DFT results

At the optB88-vdW level, the (110) surface plane of tin platinum germanide (SnPtGe) in F-43m, #216 (film thickness 4.4 Å) shows an average DOS within approximately ±0.2 eV of the Fermi level of 0.479 states/eV per atom. According to AM05, a neutral vacancy on the Sn sublattice (site 3 of 5) in La3ScSn12 intermetallic in P4/mmm, #123 (32-site supercell) has an average DOS within approximately ±0.4 eV of the Fermi level of 0.555 states/eV per atom. At the PBEsol+DMFT level, calcium cobalt nickel oxide (Ca2CoNiO2) in I-42m, #121 shows a largest long-lived d-shell local moment in the paramagnetic state of 1.153 Bohr magnetons and a max. instantaneous d moment of 1.474 Bohr magnetons. According to BLYP, the (11-20) surface plane of ZrAuIn intermetallic in P63/mmc, #194 (film thickness 9.6 Å) has a WF of 3.6 eV. According to HSE06, the (100) surface of HfAgGe2 in P4/nmm (7.7 Å film) has an average DOS within approximately ±0.2 eV of the Fermi level of 0.412 states/eV per atom. According to SevenNet-l3i5+D3(BJ) (machine-learned potential), N substituting for O in tetragonal YOCl in P4/nmm (1 in 8) has a substitution energy E_sub of 5.2 eV. At the r²SCAN+D3(BJ) level, a two-dimensional structure of BrPoRh in C2/m, #12 (thickness of 3 layers) shows a VBM depth below vacuum of 5.0 eV. According to LDA, a neutral Sn-on-Se antisite in Sn4SeTe3 in P2/c (32-atom cell, from the pure elements) (remark: doubtful: it includes the strain energy of another functional's geometry) has a formation energy of 1.3 eV.